DFT results

ordered LiGe0.5Si0.5Se2 (Pmn21) by r²SCAN => hole eff. mass (a direction) 0.14 m₀, hole effective mass along the b axis 1.4 m₀, c-axis hole effective mass 6.4 m₀
K2Na3OsO6 (C2/m) by r2SCAN shifted to the HSE06 gap => computed blueshift of the absorption onset from the bandgap 0.05 eV, photon energy hν at the 10 per micron onset of direct absorption 1.51 eV, α at 589 nm (direct transitions only) 0.42 per μm, limiting efficiency of a 0.5-micrometre-thick solar cell based on the direct absorption spectrum 18.4 %
Na2Sn3Cl8 (C2/m) by r2SCAN + spin-orbit coupling => spin splitting of the valence band 0.00 meV, valence-band linear Rashba/Dresselhaus spin-splitting coefficient 0.00 eV Å, conduction band spin-splitting energy 0.00 meV, spin-splitting parameter α of the conduction band 0.00 eV Å
RhPTe (Pbca) by r²SCAN => E_form -0.61 eV/atom